DFT results

Calculations on the zinc iron oxide ZnFeO$_{2}$ [Pmmm] with PBE yield a formation energy of -1.04 eV per atom.

Calculations on the yttrium scandium indium phosphide Y$_{2}$Sc$_{3}$InP$_{6}$ [Cm] with r²SCAN (remark: doubtful: it includes the strain energy of another functional's geometry) yield a formation energy of -1.42 eV per atom.

Calculations on the thorium ruthenium germanide ThRu$_{2}$Ge$_{2}$ [I4/mmm] with SevenNet-0 (machine-learned potential) yield a formation energy of -0.72 eV per atom.

Calculations on Sn7CuO8 [Cm] with vdW-DF-C09 (remark: doubtful) yield a formation energy of -1.24 eV per atom.

Calculations on Bi6S2Se3Te4 [Cm] with PET-OMat-S+D3(BJ) (machine-learned potential) yield a formation energy of -0.33 eV per atom.

With PBE+D3(BJ), we obtain for W$_{2}$S$_{3}$Se [P$\bar{3}$m1] a formation energy of -0.86 eV per atom.

With r2SCAN+D3(BJ)-ATM, we obtain for BaNbS3 [P63/mmc] (remark: doubtful: it includes the strain energy of another functional's geometry) a formation energy of -1.82 eV per atom.

Calculations on the barium calcium ruthenium oxide BaCaRu$_{2}$O$_{6}$ [I$\bar{4}$2m] with PBEsol yield a formation energy of -1.82 eV per atom.